{"formula": "Al4C6HfZr2", "sg": "R-3m", "case": "neutral antisite Al on the Hf sublattice (AlHf), supercell of 52 atoms", "xc": "PBEsol", "N(E) within ~0.4 eV of E_F [states/eV per atom]": 0.190}
{"formula": "CaCr2HfO6", "sg": "R3", "xc": "TM", "calculated largest spacing between adjacent energy levels near the Fermi level [eV]": 1.983, "calculated gap between the highest occupied and lowest unoccupied levels [eV]": 1.983}
{"formula": "Cd2S3Se3Zn4", "sg": "Cm", "xc": "r²SCAN", "m_e* [m0]": 0.14}
{"formula": "K2Pd3Te4", "sg": "Fmmm", "case": "(001) surface, 20.2 Å film", "xc": "PBEsol", "surface energy γ [J/m2]": 0.09}
{"formula": "AuIn2", "sg": "Fm-3m", "case": "(311) facet, 7.9 Å thick", "xc": "MGGAC", "work function φ [eV]": 4.38}
{"formula": "HfN4SrZr2", "sg": "R3m", "case": "neutral vacancy on the Hf sublattice (VHf), 32-atom cell, μ_i = μ_i(pure element)", "xc": "OFR2", "remark": "doubtful: it includes the strain energy of another functional's geometry", "formation energy [eV]": 5.15}
{"formula": "Sc2ZnZr", "sg": "P4/mmm", "case": "(110) facet, 4.5 Å thick", "xc": "r²SCAN", "average nearest-neighbor distance ⟨d_NN⟩ [Å]": 2.792, "film thickness (nucleus to nucleus) [Å]": 2.223, "minimum atomic pair distance r_min [Å]": 2.740}
{"formula": "SeTeY2", "sg": "P6_3/mmc", "xc": "PBEsol", "N(E) within ~0.2 eV of E_F [states/eV per atom]": 0.306}
{"formula": "NbTi2Zn3", "sg": "P4/mmm", "case": "(110) facet, 4.0 Å thick", "xc": "HSE06", "calculated bandgap energy [eV]": 0.00}
{"formula": "Y3Sc7", "sg": "C2/m", "case": "(010) surface, 9.4 Å film", "xc": "BEEF-vdW", "calculated bandgap energy [eV]": 0.00}
{"formula": "Cd2OS", "sg": "Cmc2_1", "case": "(110) facet, 10.5 Å thick", "xc": "PBEsol", "remark": "doubtful: the cells may differ in a second way, such as a distortion that only some of them made, so their differences needn't come from the stated change", "surface energy γ [J/m2]": 0.59}
{"formula": "BaBr2F8", "sg": "I-4", "xc": "HSEsol", "calculated largest spacing between adjacent energy levels near the Fermi level [eV]": 5.149, "calculated gap between the highest occupied and lowest unoccupied levels [eV]": 5.149}
{"formula": "MoNbS6V", "case": "2D form", "xc": "r²SCAN", "VBM depth below vacuum [eV]": 6.00}
{"formula": "CoCu2O2Se2Sr2", "sg": "I4/mmm", "case": "(100) facet, 7.8 Å thick", "xc": "SevenNet-0 (machine-learned potential)", "surface energy γ [J/m2]": 0.59}
{"formula": "O6Ta2V", "sg": "P4_2/mnm", "case": "Ag-on-Ta substitution (Ag_Ta), sublattice concentration 1/8", "xc": "PBEsol", "remark": "not the ground state", "energy of substitution [eV]": 4.67}
{"formula": "stannite CdCu2SiTe4", "case": "Zn-on-Cu substitution (ZnCu), sublattice concentration 1/8", "xc": "HSE06", "remark": "doubtful: it includes the strain energy of another functional's geometry", "energy of substitution [eV]": 0.72}
{"formula": "Te4TiZr", "sg": "C2/m", "xc": "LDA", "N(E) within ~0.4 eV of E_F [states/eV per atom]": 0.458}
{"formula": "CuSc3", "sg": "Pnma", "xc": "vdW-DF2", "remark": "doubtful: it includes the strain energy of another functional's geometry", "ΔE_f [eV/atom]": -0.15}
{"formula": "Pt12AgZn3", "sg": "P4/mmm", "case": "neutral Ag-on-Pt antisite (site 3 of 5), 32-atom cell, from the pure elements", "xc": "r2SCAN+SOC", "remark": "doubtful: it includes the strain energy of another functional's geometry", "formation energy [eV]": 0.48}
{"formula": "TiCu2", "sg": "P6/mmm", "xc": "PBEsol", "C13 [GPa]": 82.87, "C33 [GPa]": 257.3, "C44 [GPa]": 43.55, "Poisson's ratio (Hill)": 0.314, "polycrystalline longitudinal elastic wave velocity v_l [km s⁻¹]": 5.633, "polycrystalline shear wave velocity [km s⁻¹]": 2.931}
{"formula": "CaH4SeO6", "sg": "C2/c", "case": "S substituting for O (next to 2 H and 1 Se), 1 in 12", "xc": "TASK", "median optical excitation energy [eV]": 11.51}
{"formula": "Co12Hf2Si7", "sg": "P-6", "case": "Pt-on-Co substitution (PtCo) (4-fold site), sublattice concentration 1/24", "xc": "r²SCAN", "cell parameter a [Å]": 8.986, "c lattice constant [Å]": 3.554, "⟨d_NN⟩ (dopant site, 4-fold coordination) [Å]": 2.370, "change in average atomic volume [%]": 1.392}
{"formula": "Mo2SeTe3", "sg": "C2/m", "xc": "rev-vdW-DF2", "ΔE_f [eV/atom]": -0.35}
{"formula": "AlTa2", "sg": "I4_1/amd", "xc": "PBEsol", "remark": "doubtful: the average over energy may be far from the value at the Fermi level itself, and can even change the other way", "N(E) within ~0.4 eV of E_F [states/eV per atom]": 0.522}